First-principles data

According to r2SCAN, the recoil ejection of TiO2 from the surface of pristine TiN(100) after an uptake of 5.6 O atoms nm⁻² (kick along the outward normal to the entire TiO2 group with the ligands it shares with neighbours, 2 Ti–N and 2 O–Ti surface bonds, Ti 1.04 Å beneath the top atom, cell area 0.71 nm², 0 K) has a mean Bader charge on the bonded Ti neighbors before the kick of 2.03 e.